First-principles data

NaInO2 [R-3m] | PBE+D3(BJ) (remark: doubtful: the cell is unstable against strain in DFT) | C11 146.0 GPa | C12 51.35 GPa | C13 40.14 GPa | C33 247.0 GPa | C44 -26.43 GPa
AgAu2 [Cmcm], under biaxial strain of -1% in the (001) plane | PET-MAD-S 1.6 (machine-learned potential) | mean atomic volume 17.6 Å3/atom
zinc-blende tin(II) telluride | MACE-MPA-0 (machine-learned potential) (remark: doubtful: it includes the strain energy of another functional's geometry) | formation energy -0.06 eV per atom; vs experiment: SnTe (Fm-3m): formation enthalpy = -60.7 kJ/mol (298 K)
Sn3PbSe4 [Pm-3m] | GGA-PBEsol | mean atomic volume 26.8 Å3/atom
Co3Cu [C2/m] | MACE-MPA-0 (machine-learned potential) | mean atomic volume 11.2 Å3/atom
ScIn2AlN4 [P3m1] | r²SCAN | calculated smallest direct gap 1.338 eV
CuSbBr4 [P2/m] | DFT-LDA (remark: doubtful) | ⟨ε∞⟩ 10.32 | static refractive index n(0) averaged over directions 3.213
SnF2 [P41212] | GGA-PBE | cell length a 5.287 Å | mass density 4.338 g/cm3 | largest Sn–ligand distance in the first coordination shell 2.367 Å; vs experiment: SnF2 (C2/c): density = 4.85 g/cm³ (293 K)